Computed values

Crystal	System	Theory	Remark	Result
NH₃* → NH₂* + H* on the Mo/N-terminated β-Mo₂N(001) surface	-	harmonic transition-state theory on rev-vdW-DF2	this method missed its lab check on barriers	log10 of the site-normalized backward rate constant in s⁻¹ at unit coverages, 300 °C 1.8; log10 of the reactive sticking coefficient at 300 °C -0.5
splitting of adsorbed CN into adsorbed carbon and adsorbed N on Si-terminated NiSi₂(111)	-	harmonic transition-state theory on RPBE//rev-vdW-DF2	the surface itself rearranges; a lower minimum than the products' lies just after the saddle; a much lower path may exist	log10 of the site-normalized backward rate constant in s⁻¹ at unit coverages, 300 °C 4.3
reaction NbCp(CO)4* → Nb(CO)4* + (Cp)* on Si-terminated NbSi2(10-12)	-	harmonic transition-state theory on RPBE//rev-vdW-DF2	the surface itself rearranges; the barrier may be far too high, as the path may not begin at the reactant's lowest pose	log10 of the site-normalized backward rate constant in s⁻¹ at unit coverages, 300 °C -3.4
step in which adsorbed N₂H₄ and adsorbed F react to give adsorbed NH₂NH and adsorbed HF on Mo(111)	-	harmonic transition-state theory on rev-vdW-DF2	this method missed its lab check on barriers	log10 of the site-normalized backward rate constant in s⁻¹ at unit coverages, 300 °C 10.4
fragmentation of surface-bound SiH₃CH₃ into CH₃ and SiH₃ adsorbates on ZrSi₂(021) (Si as the terminating layer, unit cell edges c < a < b)	-	harmonic transition-state theory on RPBE//rev-vdW-DF2	-	log10 of the site-normalized backward rate constant in s⁻¹ at unit coverages, 300 °C -5.9; log10 of the reactive sticking coefficient at 300 °C -14.9
the reaction SiH2(CH3)2* → SiH2CH3* + CH3* on Ru(0001)	-	harmonic transition-state theory on optB88-vdW//rev-vdW-DF2	the same calculation in rev-vdW-DF2 missed its lab check on barriers; a bond is so stretched that an adsorbate may be little more than its pieces; it probably has a faster way to split; only an estimate, as no saddle converged; a reactant or product has no intact minimum	log10 of the site-normalized backward rate constant in s⁻¹ at unit coverages, 300 °C 4.8
SiCl₂I₂* ⟶ SiCl₂I* + I* at the Si-terminated (011) facet of IrSi (lattice constants b < a < c)	-	harmonic transition-state theory on RPBE//rev-vdW-DF2	DFT didn't follow the whole path	log10 of the site-normalized backward rate constant in s⁻¹ at unit coverages, 300 °C -2.8; log10 of the reactive sticking coefficient at 300 °C -9.0
step in which adsorbed NH₃ and adsorbed F react to give adsorbed NH₂ and adsorbed HF on Ir(211)	-	harmonic transition-state theory on rev-vdW-DF2	this method missed its lab check on barriers	log10 of the site-normalized backward rate constant in s⁻¹ at unit coverages, 300 °C 7.4
Si₂H₆(a) → SiH₃SiH₂(a) + H(a) on Si-terminated t-MoSi₂(112) predosed to a coverage of 7.3 O atoms/nm²	1.24 nm² of surface per periodic cell	harmonic transition-state theory on RPBE//rev-vdW-DF2	the surface itself rearranges; the layer rearranges into a lower form than its reference; the layer has a lower arrangement that the search missed; counts from the reactant's rearranged layer; may include a further rebuilding of the surface; a lower path may have been missed	log10 of the site-normalized backward rate constant in s⁻¹ at unit coverages, 300 °C 1.5
the reaction SiCl2CH2CHCH2* → SiClCH2CHCH2* + Cl* on Ni/Si-terminated NiSi(111)	-	harmonic transition-state theory on rev-vdW-DF2	this method missed its lab check on barriers; the surface itself rearranges	log10 of the site-normalized backward rate constant in s⁻¹ at unit coverages, 300 °C 6.9
reaction of Co(tmeda)Cl₂* with Al(CH₃)₂Cl* to form Co(tmeda)Cl* and Al(CH₃)₂Cl₂* on Al/Co-terminated CoAl(110)	tmeda: tetramethylethylenediamine	harmonic transition-state theory on r2SCAN+rVV10//rev-vdW-DF2	the same calculation in rev-vdW-DF2 missed its lab check on barriers; a bond is so stretched that an adsorbate may be little more than its pieces; a pose with a barely broken bond is lower; the energy of spin polarization is rev-vdW-DF2's; close to its periodic image, so may depend on the cell's size; may be too high, as its change with spin is borrowed; only an estimate, as no saddle converged; the slab's lower magnetic state isn't used; further bonds break past the saddle	log10 of the site-normalized backward rate constant in s⁻¹ at unit coverages, 300 °C -3.8
the reaction Al(MeCp)I* → AlI* + (MeCp)* on Al/Sc-terminated Al3Sc(111)	-	harmonic transition-state theory on optB88-vdW//rev-vdW-DF2	the same calculation in rev-vdW-DF2 missed its lab check on barriers	log10 of the site-normalized backward rate constant in s⁻¹ at unit coverages, 300 °C 7.5